According to PBEsol ΔSCF on r2SCAN+rVV10 geometries, a Hf atom (in HfI2; bonded to 2 I, and to 3 O of the surface) of the adsorbed product of the step O-H* + O-HfI3* → (O)2HfI2* + HI (earlier: HfI4 binds at O-H and loses I as HI) on hydroxylated monoclinic HfO2(-111), with 2.3 terminal OH and 2.3 bridging OH per nm² (coverage 0.76 per nm²) (remark: its lab check passed, but had no case like this; its calibration, in a metal, may not carry over; the product may have lower forms; less sure for a transition metal in a compound) has an E_B(Hf 4f7/2) (adsorbate-free surface E_vac = 0, calibrated to one experimental line) of 20.74 eV.